formula & system & functional & remark & A_iso(⁶⁹Ga) [MHz] & dipolar hyperfine coupling T(⁶⁹Ga) (A∥ = A_iso + 2T) [MHz] \\
\hline
hexagonal GaN & Fe–B complex (FeGa–BGa), charge +1, spin 3, about C1 symmetry, nucleus: Ga with 4 N at 1.93 to 1.94 Å, 4.49 Å from the atom with the most spin & r²SCAN on HSE06 geometries & a state with opposed spins is lower; not HSE06's ground state; the isotropic part lacks core polarization; in a test radical the isotropic part was over 25% off the all-electron value & -16.9 & 0.25 \\